Calculated properties

Sn₃Pd₂Mg₈ (Cmmm)
functional: r²SCAN
ε1 at 633 nm: -14
absorptive part ε2 of the complex permittivity for 633 nm light: 24

Sr2Pd2Bi (Immm)
functional: r²SCAN+rVV10
L* (CIELAB colour): 76
redness (a*): -5
b* value: 9
CIELAB chroma C*: 10

Ti₂PbNaO₆ (C2/c)
functional: r²SCAN
mean atoms-in-molecules (AIM) charge on Na: 0.90 e
mean atoms-in-molecules (AIM) charge on Pb: 1.78 e
mean atoms-in-molecules (AIM) charge on Ti: 2.24 e
mean atoms-in-molecules (AIM) charge on O: -1.19 e

VNpRbCl₆ (P-31c)
functional: r²SCAN+U+rVV10
formation energy per atom: -2.08 eV per atom

In₂Zn₁₅Sr₂ (R-3m)
functional: r²SCAN
Zn–Zn nearest-neighbor distance: 2.60 Å
In–In nearest-neighbor distance: 2.80 Å
NN Sr–In separation: 3.18 Å

Ru₅FeZr₂B₂ (P4/mbm)
functional: r²SCAN
⟨V_Bader⟩(Zr): 12.1 Å³
⟨V_Bader⟩(Fe): 11.2 Å³
⟨V_Bader⟩(Ru): 16.2 Å³
⟨V_Bader⟩(B): 7.8 Å³

LiCs₂SbBr₆ (Fm-3m)
functional: r²SCAN+rVV10
normalized first moment of the occupied Br 4p projected density of states about the VBM: -1.93 eV

RhCrCl₆ (C2)
functional: r²SCAN+U+rVV10
formation energy per atom: -1.14 eV per atom